With PBE0-D3(BJ), we obtain for the gas-phase reaction Sn(CH2SiMe3)Cl3 → SnCl3 + CH2SiMe3 a d_reactant(Sn-C), leaving ligand of 2.111 Å, a total Wiberg-Mayer bond order to the leaving ligand of 0.87, a relaxed force constant of the dissociating bond of 220 N/m, a net charge on the dissociating ligand in the undissociated reactant from Bader analysis of -0.21 e and an electronic bond dissociation energy without fragment relaxation of 327 kJ/mol.